DFT results

Al$_{3}$NP$_{2}$ [I$\bar{4}$m2] by SevenNet-l3i5 (machine-learned potential) → cell volume per atom 16 Å^3/atom
titanium aluminum carbide TiAlC$_{2}$ [P4/mmm] by rev-vdW-DF2 → cell volume per atom 10 Å^3/atom
intermetallic LiCoSc$_{2}$ [Fm$\bar{3}$m] by GGA-PBEsol → cell volume per atom 16 Å^3/atom
Cu4In3Sn [Pmm2] by r²SCAN → cell volume per atom 18 Å^3/atom
dicobalt germanide [Pnma], -1.5% [100] uniaxial strain by GGA-PBE → cell volume per atom 12 Å^3/atom
intermetallic PbCrSn [C222] by GGA-PBE → cell volume per atom 23 Å^3/atom
magnesium zinc oxide MgZn$_{2}$O$_{3}$ [Cm], +2% [010] uniaxial strain by MACE-MPA-0 (machine-learned potential) → cell volume per atom 12 Å^3/atom
intermetallic CuPdNiZn [F$\bar{4}$3m] by GGA-PBE → cell volume per atom 13 Å^3/atom
tin silicide SnSi$_{2}$ [Fm$\bar{3}$m] by GFN1-xTB (tight binding) → cell volume per atom 22 Å^3/atom
yttrium chromium iron carbide YCr$_{3}$FeC [P6/mmm] by GGA-PBE → cell volume per atom 13 Å^3/atom
strontium lead titanium oxide Sr$_{2}$PbTi$_{3}$O$_{9}$ [P4/mmm], biaxial ε$_{∥}$ = +0.5%, (001) plane by PET-MAD-S 1.6 (machine-learned potential) → cell volume per atom 12 Å^3/atom
lead strontium hafnium oxide PbSrHf$_{2}$O$_{6}$ [P$\bar{6}$m2] by r²SCAN → cell volume per atom 15 Å^3/atom
cerium zirconium oxide Ce$_{2}$ZrO$_{6}$ [P$\bar{3}$m1] by SevenNet-l3i5 (machine-learned potential) → cell volume per atom 13 Å^3/atom
ordered SnS$_{0.6}$Se$_{1.4}$ [Cm] by PBE+D3(BJ) → cell volume per atom 25 Å^3/atom
titanium monoaluminide [P$\bar{6}$m2], external pressure of 4 GPa by GGA-PBEsol → cell volume per atom 16 Å^3/atom
barium niobium tin oxide Ba$_{2}$NbSnO$_{6}$ [I4/m] by MACE-MPA-0 (machine-learned potential) (remark: doubtful) → cell volume per atom 15 Å^3/atom